Calculated properties

Crystal & Space group & Method & Result \\
\hline
BaSr3Pd & Pmn21 & r2SCAN+rVV10 & magnetic moment 0.07 Bohr magnetons per atom \\
BaRu$_{4}$B$_{4}$ & P4$_{2}$/n, tetragonal & r²SCAN & unscreened plasma energy of the conduction electrons 2.27 eV; smallest principal Drude plasma energy ħω_p 2.12 eV; lowest plasmon frequency 19.41 eV; percentage of solar radiation absorbed by an opaque slab 47 %; luminous transmittance T$_{lum}$ for a 10 nm thin film 22 %; bandwidth of hyperbolic dispersion 0.00 eV \\
La2ZnO4 & Pnma & r²SCAN & electron occupation of the 5d subshell per lanthanum atom 1.1; occupied La 5d band center relative to the valence band maximum -1.95 eV; electron occupation of the 4f subshell per lanthanum atom 0.2; occupied La 4f band center relative to the valence band maximum -1.02 eV; electron occupation of the 3d subshell per zinc atom 9.9; occupied Zn 3d band center relative to the valence band maximum -5.02 eV \\
LaZr$_{2}$Si$_{4}$ & Immm, orthorhombic & r²SCAN & unscreened plasma energy of the conduction electrons 3.69 eV; smallest principal Drude plasma energy ħω_p 3.30 eV; lowest plasmon frequency 15.79 eV; localised surface plasmon Q factor (−ε$_{1}$/ε$_{2}$) for 633 nm light 0.14; percentage of solar radiation absorbed by an opaque slab 43 %; luminous transmittance T$_{lum}$ for a 10 nm thin film 25 % \\